transition-state theory on HSE06-D3(BJ)//r²SCAN+rVV10 with a ωB97M-V cluster correction run on Ge(111), with one H on each top Ge atom, etch step (*Ge)SiH(OH)2 + H2O(g) → *GeH + SiH(OH)3(g) (H2O breaking the last Si-Ge back bond), 1.25 nm² cell (remark: r2SCAN+rVV10 missed its lab check on barriers) finished: base-10 logarithm of the reaction rate in s⁻¹ per unoccupied site, starting from the gaseous reactant at 1 Torr and 25 °C = -11.7, base-10 logarithm of the reaction rate in s⁻¹ per unoccupied site, starting from the gaseous reactant at 1 Torr and 250 °C = -5.7, base-10 logarithm of the reaction rate in s⁻¹ per unoccupied site, starting from the gaseous reactant at 1 Torr and 600 °C = -2.5, log10 of the elementary-step rate constant in s⁻¹ from the adsorbed state at T = 25 °C = -7.0, log10 of the elementary-step rate constant in s⁻¹ from the adsorbed state at T = 250 °C = 1.2, log10 of the elementary-step rate constant in s⁻¹ from the adsorbed state at T = 600 °C = 5.6
transition-state theory on r²SCAN+rVV10 run on a-SiO2 with 4.1 F atoms/nm², etch step (*O)SiF3 + FNO(g) → *ONO + SiF4(g) (FNO breaking the last Si-O back bond; once the site has reacted with 2 HF), at the Si that starts bonded to F at 1.56, F at 1.57, F at 1.57 and O at 1.60 Å, whose 1.60 Å bond breaks, 1.45 nm² cell (remark: this method missed its lab check on barriers; a lower path may exist; one patch of a glass that a learned potential made; one site of one small amorphous model; the products lie above the transition state; the surface is metastable, as it has a lower form) finished: base-10 logarithm of the reaction rate in s⁻¹ per unoccupied site, starting from the gaseous reactant at 1 Torr and 25 °C = -2.1, base-10 logarithm of the reaction rate in s⁻¹ per unoccupied site, starting from the gaseous reactant at 1 Torr and 250 °C = -1.1, base-10 logarithm of the reaction rate in s⁻¹ per unoccupied site, starting from the gaseous reactant at 1 Torr and 600 °C = -0.4, log10 of the elementary-step rate constant in s⁻¹ from the adsorbed state at T = 25 °C = 2.4, log10 of the elementary-step rate constant in s⁻¹ from the adsorbed state at T = 250 °C = 5.8, log10 of the elementary-step rate constant in s⁻¹ from the adsorbed state at T = 600 °C = 7.6
transition-state theory on HSE06-D3(BJ)//r²SCAN+rVV10 run on (0001) face of 4H-SiC with one hydrogen atom bonded to every surface silicon atom, etch step (*C)2Si(OH)2 + H2O(g) → (*C)Si(OH)3 + *CH (H2O breaking the Si-C back bond; once the site has reacted with 1 H2O), 0.98 nm² cell (remark: r2SCAN+rVV10 missed its lab check on barriers; on the hexagonally stacked one of this polytype's two terraces) finished: base-10 logarithm of the reaction rate in s⁻¹ per unoccupied site, starting from the gaseous reactant at 1 Torr and 25 °C = -31.0, base-10 logarithm of the reaction rate in s⁻¹ per unoccupied site, starting from the gaseous reactant at 1 Torr and 250 °C = -17.1, base-10 logarithm of the reaction rate in s⁻¹ per unoccupied site, starting from the gaseous reactant at 1 Torr and 600 °C = -9.6, log10 of the elementary-step rate constant in s⁻¹ from the adsorbed state at T = 25 °C = -26.9, log10 of the elementary-step rate constant in s⁻¹ from the adsorbed state at T = 250 °C = -10.6, log10 of the elementary-step rate constant in s⁻¹ from the adsorbed state at T = 600 °C = -2.0
transition-state theory on HSE06-D3(BJ)//r²SCAN+rVV10 with a ωB97M-V cluster correction run on chlorine-passivated Si(100)-2×1 surface with one chlorine atom on each dimer atom, etch step (*Si)2(*SiCl)SiCl + ClF(g) → (*Si)2SiClF + *SiCl2 (ClF breaking the Si-Si dimer bond), 1.18 nm² cell (remark: r2SCAN+rVV10 missed its lab check on barriers; a lower path may exist; for an etchant aimed at that atom, though a free one may go elsewhere) finished: base-10 logarithm of the reaction rate in s⁻¹ per unoccupied site, starting from the gaseous reactant at 1 Torr and 25 °C = -7.4, base-10 logarithm of the reaction rate in s⁻¹ per unoccupied site, starting from the gaseous reactant at 1 Torr and 250 °C = -3.2, base-10 logarithm of the reaction rate in s⁻¹ per unoccupied site, starting from the gaseous reactant at 1 Torr and 600 °C = -0.8, log10 of the elementary-step rate constant in s⁻¹ from the adsorbed state at T = 25 °C = 1.1
transition-state theory on r²SCAN+rVV10 run on NH2/NH-terminated β-Si3N4(0001) (6.0 NH2 nm⁻², 6.0 NH nm⁻²), reaction N-SiH2(NHtBu)* + NH2 → N-SiH2(NH2)* + NHtBu (ligand's substitution by a radical; following N-H* + SiH2(NHtBu)2 → N-SiH2(NHtBu)* + tBuNH2; the grafted Si is bonded to one NH of the surface), 1.50 nm² cell (remark: not checked against measurements; a barrierless path may exist) finished: log₁₀ of the rate of crossing the barrier from the gas, per free site, in s⁻¹, at p = 1 Torr and T = 100 °C = 4.0, log₁₀ of the rate of crossing the barrier from the gas, per free site, in s⁻¹, at p = 1 Torr and T = 200 °C = 3.7, log₁₀ of the rate of crossing the barrier from the gas, per free site, in s⁻¹, at p = 1 Torr and T = 300 °C = 3.4, log₁₀ of the rate of crossing the barrier from the gas, per free site, in s⁻¹, at p = 1 Torr and T = 400 °C = 3.3, base-10 logarithm of the rate constant (s⁻¹) at 100 °C, with the start of the path as the reference state = 11.3, base-10 logarithm of the rate constant (s⁻¹) at 200 °C, with the start of the path as the reference state = 11.5
transition-state theory on ωB97M-V//r²SCAN+rVV10 run on AlN(0001) surface with spectator H adatoms away from the reaction site, reaction In(CH3)3(g) + NH2* → NH(In(CH3)2)* + CH4(g) (exchange with a surface group; the two bonds swap partners) at a surface Al atom, H on three top atoms in four, a neighbouring Al bears H, 1.00 nm² cell (remark: not checked against measurements; a lower path may exist; other bonds change too; the surface rearranged as it relaxed) finished: log₁₀ of the rate of crossing the barrier from the gas, per free site, in s⁻¹, at p = 1 Torr and T = 1100 °C = -1.1, log₁₀ of the rate of crossing the barrier from the gas, per free site, in s⁻¹, at p = 1 Torr and T = 1350 °C = -0.7, log₁₀ of the rate of crossing the barrier from the gas, per free site, in s⁻¹, at p = 1 Torr and T = 1600 °C = -0.5
transition-state theory on rev-vdW-DF2//r²SCAN+rVV10 run on C(100)-(2×1):H diamond, singly H-terminated dimer atoms, etch step Cl2(g) → 2 Cl (near the surface, with no covalent bond to it), with none of the surface's bonds parted (the first reaction of Cl2 near the C-C dimer bond of (*C)2(*CH)CH), 1.01 nm² cell (remark: r2SCAN+rVV10 missed its lab check on barriers; a spin crossing wasn't calculated; another bond may react more easily; its electronic state is in doubt) finished: log10 of the rate per vacant site in s⁻¹ for barrier crossing from the gas phase, 1 Torr and 25 °C = -15.0, log10 of the rate per vacant site in s⁻¹ for barrier crossing from the gas phase, 1 Torr and 250 °C = -7.1, log10 of the rate per vacant site in s⁻¹ for barrier crossing from the gas phase, 1 Torr and 600 °C = -2.7, log10 k_ads→TS (s⁻¹) at 25 °C, adsorbed state as reactant = -8.2, log10 k_ads→TS (s⁻¹) at 250 °C, adsorbed state as reactant = 0.7
transition-state theory on ωB97M-V//r²SCAN+rVV10 run on hydroxylated α-Al2O3(0001) surface (15.3 bridging OH nm⁻²), reaction Co(CO)3(NO) → Co(CO)2(NO)* + CO (neutral ligand's displacement), 1.37 nm² cell (remark: not checked against measurements; its electronic state is in doubt) finished: log₁₀ of the rate of crossing the barrier from the gas, per free site, in s⁻¹, at p = 1 Torr and T = 100 °C = -8.1, log₁₀ of the rate of crossing the barrier from the gas, per free site, in s⁻¹, at p = 1 Torr and T = 200 °C = -6.0, log₁₀ of the rate of crossing the barrier from the gas, per free site, in s⁻¹, at p = 1 Torr and T = 300 °C = -4.6, log₁₀ of the rate of crossing the barrier from the gas, per free site, in s⁻¹, at p = 1 Torr and T = 400 °C = -3.6, log10 k_ads→TS (k in s⁻¹) at 100 °C = -2.3, log10 k_ads→TS (k in s⁻¹) at 200 °C = 1.0